Computed values

rSCAN predicts that tetragonal NbO4Sc (space group P-4m2, no. 115) (in the unit cell of YNbO4) (remark: doubtful) has a mean electron effective mass of 0.68 m_e.